Q: What does HSE06 give for RbCuTe (C2/m)?
A: The computed energy gap is 1.43 eV.